wurtzite GaN (space group P6_3mc, no. 186), Sb on the Ga site, charge +2
functional: HSE06 hybrid DFT
separation between the antimony atom and each of its 3 nearest nitrogen atoms: 1.98 angstrom
Sb–N bond-stretching stiffness for each of the 3 N atoms closest to Sb: 16.5 eV/Å²
Sb–N distance (4th nearest N atom): 1.99 angstrom
Sb–N stretching force constant for the 4th nearest N atom: 15.4 eV/Å²

wurtzite AlN (space group P63mc), Sb on Al's site, charge -2
functional: DFT (PBEsol)
remark: from a small supercell, whose images affect the defect strongly
separation between the antimony atom and each of its 2 nearest nitrogen atoms: 2.15 angstrom
Sb–N bond-stretching stiffness for each of the 2 N atoms closest to Sb: 8.7 eV/Å²
Sb–N distance (3rd nearest N atom): 2.49 angstrom
Sb–N bond-stretching force constant k (3rd closest N atom): 1.9 eV/Å²
Sb–N distance (4th nearest N atom): 2.76 angstrom
Sb–N stretching force constant for the 4th nearest N atom: 1.5 eV/Å²

cubic BN, Sb on the B site, neutral
functional: DFT (PBEsol)
remark: from a small supercell, whose images affect the defect strongly
separation between the antimony atom and each of its 3 nearest nitrogen atoms: 1.92 angstrom
Sb–N bond-stretching stiffness for each of the 3 N atoms closest to Sb: 25.9 eV/Å²
Sb–N distance (4th nearest N atom): 1.99 angstrom
Sb–N stretching force constant for the 4th nearest N atom: 17.4 eV/Å²

β-Si3N4, Sb on the Si site, charge +1
functional: HSE06 hybrid DFT
remark: its small supercell probably lowers the symmetry
separation between the antimony atom and each of its 3 nearest nitrogen atoms: 1.92 angstrom
Sb–N bond-stretching stiffness for each of the 3 N atoms closest to Sb: 22.6 eV/Å²
Sb–N distance (4th nearest N atom): 1.93 angstrom
Sb–N stretching force constant for the 4th nearest N atom: 21.2 eV/Å²